{"formula": "famatinite Cu₃SbS₄", "sg": "I-42m, No. 121", "case": "conduction-band electrons", "xc": "r²SCAN + SOC", "remark": "The undoped crystal's own electrons and holes change the coefficient by 10 μV/K or more up to 10²⁰ per cm³ at 300 K, up to 10²¹ at 600 K and up to 10²¹ at 900 K, and the second set's often at heavier doping and lower temperature too. Those values, of which some even have their sign reversed, hang on the overlap, and on giving electrons and holes the same relaxation time. r2SCAN can close a real gap. HSE06 gives these bands a gap of 0.43 eV", "Seebeck coefficient S at T = 900 K and doping concentration 1e+18 cm⁻³ [μV K⁻¹]": 48, "Seebeck coefficient S at T = 900 K and doping concentration 1e+19 cm⁻³ [μV K⁻¹]": 47, "Seebeck coefficient S at T = 900 K and doping concentration 1e+20 cm⁻³ [μV K⁻¹]": 37, "Seebeck coefficient S at T = 900 K and doping concentration 1e+21 cm⁻³ [μV K⁻¹]": -42}
{"formula": "MgCa₂AsP", "sg": "Cmc2₁, No. 36", "xc": "r2SCAN", "high-frequency dielectric constant": 7.42, "ionic permittivity": 7.09, "index of refraction (n)": 2.72, "Δn": 0.015, "sub-bandgap reflectance": 0.214, "electronic contribution to the polarizability [Å³ per formula unit]": 19.9}
{"formula": "cadmium diphosphide", "sg": "I4₁22, No. 98", "xc": "r2SCAN", "averaged Cd self-IFC [N/m]": 79, "averaged P self-IFC [N/m]": 186}
{"formula": "CaGe₄O₉", "sg": "C2, No. 5", "xc": "r2SCAN", "remark": "signs depend on the cell's orientation", "electronic part of the linear electro-optic coefficient r22 [pm/V]": -0.17, "electronic part of the linear electro-optic coefficient r61 [pm/V]": 0.06, "electronic part of the linear electro-optic coefficient r41 [pm/V]": 0.13, "electronic part of the linear electro-optic coefficient r32 [pm/V]": 0.12, "electronic part of the linear electro-optic coefficient r12 [pm/V]": 0.06, "electronic part of the linear electro-optic coefficient r63 [pm/V]": 0.14}
{"formula": "SnCaSr₂Se₄", "sg": "P2/m, No. 10", "case": "T/K = 600", "xc": "r²SCAN+rVV10", "cutoff frequency for 50% of the phonon heat transport [cm^-1]": 45, "cutoff frequency for 90% of the phonon heat transport [cm^-1]": 124}
{"formula": "NbTi₂C", "sg": "C2/m, No. 12", "xc": "r2SCAN", "remark": "without LO-TO splitting", "top zone-centre optical mode [cm^-1]": 644}
{"formula": "AgInTeS4", "sg": "Imma", "case": "holes", "xc": "r²SCAN + SOC", "remark": "The undoped crystal's own electrons and holes change the coefficient by 10 μV/K or more up to 10¹⁸ per cm³ at 600 K and up to 10¹⁹ at 900 K, and the second set's often at heavier doping and lower temperature too. Those values, of which some even have their sign reversed, hang on the gap, and on giving electrons and holes the same relaxation time. r2SCAN usually makes a gap too narrow. HSE06 gives these bands a gap of 1.16 eV", "Seebeck coefficient S at T = 300 K and doping concentration 1e+18 cm⁻³ [μV K⁻¹]": 707, "Seebeck coefficient S at T = 300 K and doping concentration 1e+19 cm⁻³ [μV K⁻¹]": 509, "Seebeck coefficient S at T = 300 K and doping concentration 1e+20 cm⁻³ [μV K⁻¹]": 311, "Seebeck coefficient S at T = 300 K and doping concentration 1e+21 cm⁻³ [μV K⁻¹]": 119}
{"formula": "zinc(II) oxide", "sg": "P3m1, No. 156", "xc": "r²SCAN + SOC", "remark": "The undoped crystal's own electrons and holes change the coefficient by 10 μV/K or more up to 10¹⁸ per cm³ at 900 K, and the second set's often at heavier doping and lower temperature too. Those values hang on the gap, and on giving electrons and holes the same relaxation time. r2SCAN usually makes a gap too narrow. HSE06 gives these bands a gap of 2.44 eV", "intrinsic thermopower at 900 K with a scattering rate proportional to the density of states [μV K⁻¹]": -610}
{"formula": "TaAlSr₄O₈", "sg": "Cmmm, No. 65", "xc": "r2SCAN", "frequency of the highest phonon mode [cm^-1]": 854, "arithmetic mean of the phonon frequencies [cm^-1]": 316, "Debye temperature from the first moment of the phonon density of states [K]": 607, "largest phonon band gap [cm^-1]": 25, "zero-point energy correction [meV atom⁻¹]": 58.8, "specific heat capacity at constant volume cV (T = 298 K) [J g⁻¹ K⁻¹]": 0.409}
{"formula": "ScKTeSe", "sg": "R3m, No. 160", "xc": "r²SCAN+rVV10", "1D u_rms(K) at 0 K [Å]": 0.061, "1D u_rms(Sc) at 0 K [Å]": 0.049, "1D u_rms(Te) at 0 K [Å]": 0.039, "1D u_rms(Se) at 0 K [Å]": 0.044}
{"formula": "VTaO₄", "sg": "C2/m, No. 12", "case": "T/K = 600", "xc": "r²SCAN+U", "κL,a [W/mK]": 5.9, "κph ∥ b [W/mK]": 9.5, "phonon thermal conductivity parallel to c [W/mK]": 5.1}
{"formula": "AlScCO", "sg": "R-3m, No. 166", "case": "mobile holes (h⁺)", "xc": "r²SCAN + SOC", "remark": "The undoped crystal's own electrons and holes change the coefficient by 10 μV/K or more up to 10¹⁸ per cm³ at 600 K and up to 10¹⁹ at 900 K, and the second set's often at heavier doping and lower temperature too. Those values hang on the gap, and on giving electrons and holes the same relaxation time. r2SCAN usually makes a gap too narrow. HSE06 gives these bands a gap of 1.18 eV", "peak thermoelectric power factor per relaxation time at 300 K [×10¹⁰ W/(m K² s)]": 12, "peak thermoelectric power factor per relaxation time at 600 K [×10¹⁰ W/(m K² s)]": 23, "peak thermoelectric power factor per relaxation time at 900 K [×10¹⁰ W/(m K² s)]": 32}